Calculated properties

We ran DFT (PBEsol) on the (100) surface of PdSeS (Pca21) (11.4 Å film) and found that its surface energy per unit area is 0.8 J m⁻².